[GGA-PBEsol] (11-20)-oriented trigonal PbGeTeO6 surface (space group No. 149), 7.7 Å film: surface energy = 0.99 J/m2
[HISS] monoclinic GeSi2 (space group No. 11): computed smallest direct gap = 1.486 eV
[rev-vdW-DF2] cotunnite hafnium oxide, selenium atom occupying an oxygen lattice site (3-fold site), 1 in 16: computed widest gap near the Fermi level = 2.894 eV, computed gap between filled and empty levels = 2.894 eV; vs measured: undoped HfO2 (phase not stated): band gap 5.65 eV (indirect)
[r²SCAN] hexagonal La2Cu3Si (space group No. 194), neutral copper vacancy, 36-atom cell: density of states within about 0.4 eV of the Fermi level = 0.418 states/eV per atom
[HSE] orthorhombic Ta3W2N5 (space group No. 38), neutral nitrogen vacancy (site 1 of 5), 50-atom cell, from the pure elements (remark: doubtful: it includes the strain energy of another functional's geometry): defect formation energy = 1.87 eV
[r2SCAN+D3(BJ)] scheelite-type ScVO4 (space group I41/a), (001) surface, 13.2 Å film: surface energy = 0.93 J/m2
[mBEEF] Pd6AuAg (space group P4/mmm): density of states within about 0.4 eV of the Fermi level = 1.066 states/eV per atom
[r²SCAN] tetragonal Mg2ZnO3 (space group No. 131), mercury atom occupying a zinc lattice site, 1 in 8: substitution energy = 2.96 eV